The (0001) surface of Ti2Mo5 (R-3m) (19.1 Å film) was studied in PBEsol, where its work function Φ equals 4.0 eV.
Within vdW-DF-cx, the (1 1 1) surface plane of YGa3 (No. 221) (film thickness 14.6 Å) is found to have a calculated E_gap of 0.0 eV.
CaYPS (R3m) was studied in HSE06, where its second-order elastic constant C44 equals 52.76 GPa, its Poisson's ratio (Voigt–Reuss–Hill average) equals 0.214, its isotropic aggregate VP equals 6.294 km/s, its transverse elastic wave velocity in the polycrystal equals 3.797 km/s and its Debye temperature ΘD from the average sound velocity equals 437.8 K.
Ba3Zn2Ge4 (No. 12) was studied in PBEsol, where its density of states within about 0.2 eV of the Fermi energy equals 0.296 states/eV per atom.
Within HSE06, the point defect V_{As}⁰ (site 8 of 8) in GaAl3As4 (No. 160) (48-atom simulation cell) (remark: doubtful: a hybrid seldom loses a moment, so this one has probably kept a false state from its start) is found to have a calculated largest spacing between adjacent energy levels near the Fermi level of 0.693 eV, a calculated occupied-unoccupied gap of 0.000 eV, a net spin magnetic moment per cell of 0.000 Bohr magnetons and a largest local magnetic moment (spin contribution) of 0.069 Bohr magnetons. Experiment gives undoped Ga0.25Al0.75As (alloy, F-43m) a band gap of 2.0 eV (300 K, indirect, Schottky barrier photoresponse).
Within r2SCAN+SOC, InAu2Sb (P4/mmm) is found to have a density of states within about 0.2 eV of the Fermi energy of 0.381 states/eV per atom and an average band velocity magnitude at EF of 10.63 10⁵ m/s.
Within PET-MAD-S 1.6 (machine-learned potential), the point defect Sc_{Ti} in Zr3TiWSi3 (No. 188) (1/4 substitution) is found to have a substitutional energy of 0.5 eV.
Within PBEsol, the (1 0 0) surface plane of Zn5S2Te3 (No. 119) (film thickness 8.2 Å) is found to have a surface energy per unit area of 0.3 J/m².
The (100) surface of YAu2Ga2 (P4/nmm) (10.6 Å film) was studied in HISS, where its calculated E_gap equals 0.0 eV.
Within PBEsol, the (0 0 1) surface plane of Li2O (No. 136) (film thickness 9.2 Å) is found to have a surface energy per unit area of 1.2 J/m².
Within PBEsol, Ni3PtCu12 (No. 229) is found to have a formation energy per atom of 0.0 eV per atom.
Within MS1, the point defect Zn_{Ag} in Ag2CdSiS2Se2 (No. 5) (1/8 substitution) is found to have a calculated largest spacing between adjacent energy levels near the Fermi level of 0.957 eV and a calculated occupied-unoccupied gap of 0.000 eV.
Within PBEsol, the point defect Pt_{Ag} in Sc2AgAl2 (No. 127) (1/6 substitution) is found to have a density of states within about 0.4 eV of the Fermi energy of 0.724 states/eV per atom.
Within PET-OMAD-S (machine-learned potential), the point defect V_{Cu}⁰ in AuCu2Zn (No. 123) (pure-element reservoirs, 32-atom supercell) is found to have an E_form of 0.6 eV.
Within PBEsol, the (0 1 0) surface plane of Ba3WO6 (No. 12) (film thickness 12.1 Å) is found to have a surface energy per unit area of 0.6 J/m².
A neutral Pt-on-Pd antisite in PtPdIn (C2/m) (36-atom cell, from the pure elements) was studied in r2SCAN+SOC (remark: doubtful: it includes the strain energy of another functional's geometry), where its E_form equals 0.2 eV.
The point defect As_{Si} in wurtzite-stannite Cu2HgSiS4 (1/4 substitution) was studied in r2SCAN, where its substitutional energy equals 2.7 eV.
Within PBEsol+SOC, O3-CoO2 is found to have a magnetic moment per atom of 0.3 μB/atom.
PtAg8 (No. 139) was studied in r2SCAN, where its V/N equals 17 Å^3/atom.
Ba2Mg2AsPO (No. 63) was studied in rSCAN (remark: doubtful: it includes the strain energy of another functional's geometry), where its formation energy per atom equals -1.6 eV per atom.
Within HLE16, zinc-blende ZnS is found to have a calculated largest spacing between adjacent energy levels near the Fermi level of 3.739 eV and a calculated occupied-unoccupied gap of 3.739 eV. As measured, ZnS (F-43m) has a band gap of 3.68 eV (zinc blende, direct, bulk).
Within r2SCAN, the (0 0 1) surface plane of RuAsSe (No. 4) (film thickness 8.5 Å) is found to have a surface energy per unit area of 1.0 J/m².
The (1 0 0) surface plane of Ni2SnSb (No. 59) (film thickness 11.9 Å) was studied in r2SCAN, where its work function Φ equals 4.7 eV.
The (1 1 0) surface plane of Si2CGe (No. 42) (film thickness 9.7 Å) was studied in HSE06, where its electron affinity (EA) equals 4.3 eV.
Within r2SCAN-L, the (0 1 0) surface plane of Mg2ZnO3 (No. 65) (film thickness 19.1 Å) (remark: doubtful: it includes the strain energy of another functional's geometry) is found to have a surface energy per unit area of 0.9 J/m².
The (1 0 0) surface plane of Ag2SnS2Se (No. 36) (film thickness 6.1 Å) was studied in PET-MAD-S 1.6 (machine-learned potential), where its surface energy per unit area equals 0.2 J/m².
The point defect Pd_{Cr}⁰ in CrPtPdNi (No. 22) (32-atom simulation cell) was studied in PBEsol, where its average outward displacement of the defect's nearest neighbors equals 0.036 angstrom and its displacement d_max of the most displaced host atom equals 0.046 angstrom.
Hf2SnSSe5 (No. 8) was studied in SCAN+rVV10, where its hole eff. mass (directional harmonic avg.) equals 0.296 mₑ.
Within HSE06, the (1 1 0) surface plane of WMo2Cr (No. 99) (film thickness 8.7 Å) (remark: doubtful: it includes the strain energy of another functional's geometry) is found to have a surface energy per unit area of 3.4 J/m².
A neutral Nb-on-Mo antisite in Nb2MoSe6 (P-1) (36-atom cell) was studied in HSE06+D3(BJ), where its density of states within about 0.4 eV of the Fermi energy equals 0.242 states/eV per atom.
Within r2SCAN, the point defect N_{i}⁰ in Ca2Au3InAl4 (No. 115) (30-atom simulation cell) is found to have a displacement d_max of the most displaced host atom of 0.422 angstrom.
The point defect N_{i}⁰ in RuRh2 (No. 164) (27-atom simulation cell) was studied in r2SCAN, where its density of states within about 0.4 eV of the Fermi energy equals 1.028 states/eV per atom.